{"formula": "monoclinic AuSc4Se3(010) slab", "sg": "P2/c", "case": "7.7 Å film", "xc": "HSE06", "calculated bandgap [eV]": 0.0}
{"formula": "tetragonal AgDyTe2(100) slab", "sg": "P-421m", "case": "3.5 Å film", "xc": "r²SCAN", "remark": "doubtful: so small a gap may close between the k-points", "calculated bandgap [eV]": 0.0}
{"formula": "ScGaN2", "sg": "C2/m", "xc": "LDA", "calculated bandgap [eV]": 1.1}
{"formula": "Y2NbVSe8", "sg": "I-4", "xc": "HSE06", "calculated bandgap [eV]": 1.0}